DFT results

Formula & Functional & Remark & Reaction energy at infinite separation of the adsorbed species [eV] \\
\hline
the reaction Mo(CO)3* → Mo(CO)2* + CO* on Mo(321) & optB88-vdW//rev-vdW-DF2 & this method puts whole depositions too far uphill & -0.19 \\
elementary step cyclo[C(CH$_{2}$CH$_{2}$)CHCHCHCH]* → cyclo[C(CHCH$_{2}$)CHCHCHCH]* + H* on the Ru(10$\bar{1}$1) surface & optB88-vdW//rev-vdW-DF2 & not checked against measurements & -0.72 \\